Simulation summary

We ran RPBE//r²SCAN+rVV10 on the reaction Hf* + 4 F* + 2 Hhfac(g) → Hf vacancy + HfF2(hfac)2(g) + 2 HF(g) at a top Hf atom (originally bonded to 6 F; already out on the surface, 6.3 Å from its lattice site) on surface-fluorinated monoclinic HfO$_2$($\bar{1}$11) (F coverage: 18.3 atoms/nm²) (in a rebuilt form of the surface, 1.31 nm² cell) (remark: r2SCAN+rVV10 missed its lab check on which materials etch; the surface has many rebuilt forms, and lower ones may exist; the surface is metastable, as it has a lower form) and found that its ΔE$_{overall}$ per atom removed is 1.23 eV.